Computed values

TASK gives an In vacancy near the interface of HfO2 on In-terminated InAs(001) (6.7 Å into the InAs from interface 2, the lower cation-terminated (001) face of InAs against HfO2, at a site bonded to 4 As) (remark: one site in one model; a metastable level in HSE06; a broken-symmetry spin state; the same calculation in HSE06 missed its lab check) an energy of the -1/-2 transition level relative to the valence-band edge of InAs of 0.12 eV.